| Crystal | Space group | System | Theory | Result |
|---|---|---|---|---|
| Pt2Cu3Ga2 | R3m | +1.5% uniaxial strain along [0001] | r2SCAN | density of states within about 0.2 eV of the Fermi energy 0.382 states/eV per atom; strain energy 1.817 meV atom⁻¹; uniaxial stress (+ tensile, − compressive) 2.950 GPa |
| CaLaPd2As2 | P-3m1 | - | r2SCAN | density of states within about 0.2 eV of the Fermi energy 0.249 states/eV per atom |
| IrPd2Ge4 | P-1 | +2% [001] uniaxial strain | r2SCAN | density of states within about 0.2 eV of the Fermi energy 0.316 states/eV per atom; strain energy 3.059 meV atom⁻¹; uniaxial stress (+ tensile, − compressive) 2.710 GPa |
| MnCo2Al3 | P4/mmm | - | HSE06 | density of states within about 0.2 eV of the Fermi energy 0.200 states/eV per atom; spin polarisation of the electronic states near the Fermi level 3.06 %; largest local magnetic moment (spin contribution) 4.200 μ_B |
| WGaCl6 | F-43m | - | PBEsol+SOC | density of states within about 0.2 eV of the Fermi energy 0.803 states/eV per atom |
| V4Mo3Ru2 | P-3m1 | at 8 GPa | SOGGA | density of states within about 0.2 eV of the Fermi energy 0.670 states/eV per atom |
| Ni5InP | P4/mmm | - | LDA | density of states within about 0.2 eV of the Fermi energy 0.226 states/eV per atom |
| Ti2InAl | P4/mmm | biaxially strained by +1.6% in the (100) plane, cell otherwise fixed | LDA | density of states within about 0.2 eV of the Fermi energy 0.827 states/eV per atom; average Fermi velocity 3.138 10⁵ m/s; strain energy 7.438 meV atom⁻¹; mean in-plane stress (negative in compression) 4.269 GPa |
| Pd2B | Pnnm | (001) biaxial strain, ε = +0.75% | PBEsol | density of states within about 0.2 eV of the Fermi energy 0.269 states/eV per atom; strain energy 1.126 meV atom⁻¹; mean in-plane stress (negative in compression) 1.983 GPa |
| Nb2Ir3 | I4/mmm | - | PBEsol | density of states within about 0.2 eV of the Fermi energy 0.890 states/eV per atom |
| TaRuCo2 | P4/mmm | - | BEEF-vdW | density of states within about 0.2 eV of the Fermi energy 1.065 states/eV per atom; average Fermi velocity 3.105 10⁵ m/s |
| CuTi4Al5 | P4/mmm | - | HSE06 | density of states within about 0.2 eV of the Fermi energy 0.484 states/eV per atom |